Calculated properties

r2SCAN meta-GGA run on amorphous Ga2O3, O atom (neighbours Ga at 1.84 Å (which has 4 O), Ga at 1.92 Å (5 O), Ga at 1.98 Å (3 O); 3.33 Å from the defect) at an O vacancy holding one H (charge 0; as H on metal; the missing O was bonded to 3 Ga; nearest metals Ga at 1.7 Å, Ga at 2.5 Å, Ga at 2.7 Å, Ga at 3.2 Å and Ga at 3.7 Å) (remark: not checked against measurements; a learned potential made the glass; this form is never the stable one in HSE06) finished: isotropic ¹⁷O hyperfine coupling = -92.0 MHz, principal ¹⁷O hyperfine value (smallest in size) = -81.0 MHz, principal ¹⁷O hyperfine value (middle in size) = -82.0 MHz, principal ¹⁷O hyperfine value (largest in size) = -113 MHz